| compound | theory | remark | adsorption energy referenced to the isolated gas-phase atom (negative if bound) [eV] |
|---|---|---|---|
| single cobalt adatom on Cu(100) whose surface layer is a quarter Sn | r2SCAN+rVV10 | this method missed its lab check on metal adatoms; the adatom is metastable, as it's lower once it enters or rearranges the surface; the added element's arrangement is assumed | -3.158 |